Simulation summary

At the HISS level, Cu5AgSe (space group No. 123) shows a volume of 15 Å³ per atom. At the rVV10 level, PSnF7 (space group No. 2) shows a bulk modulus B0 of 28 GPa. When unstrained ZnTe (cubic (Td), F-43m) is measured, the electron mass is 0.12 m_e (single crystal). According to LDA (VWN), wurtzite zinc telluride (space group No. 186) (+2% [11-20] uniaxial strain) has a me* of 0.07 m_0. At the PBEsol level, CoPdN3 (space group R3c) (on the lattice of CoPdO3) shows a DOS near EF (about ±0.2 eV) of 0.540 states/eV per atom.